Simulation summary

HSE06 on r2SCAN geometries run on a-GaZnO (Ga:Zn = 2:1), O atom (bonded to 1 Ga and 2 Zn; to 2 Ga and 2 Zn without the defect; 3.23 Å from the defect) at an O vacancy (charge +2; the missing O was bonded to 2 Ga and 1 Zn; nearest metals Zn at 2.6 Å, Ga at 2.9 Å, Ga at 3.0 Å, Ga at 3.1 Å and Ga at 3.2 Å) (remark: such values missed their lab check; a learned potential made the glass; the sign means little, as η is near 1) finished: ¹⁷O C_Q = -3.74 MHz
r2SCAN run on amorphous In-Ga-Zn oxide (In:Ga:Zn = 5:1:6), O atom (bonded to 1 In and 3 Zn; 3.94 Å from the defect) at interstitial H (charge +1; as a hydroxyl; nearest metals Zn at 2.5 Å, In at 2.6 Å, In at 2.7 Å, In at 3.1 Å and Ga at 3.2 Å) (remark: such values missed their lab check; a learned potential made the glass) finished: ¹⁷O C_Q = 2.23 MHz, η_Q = 0.26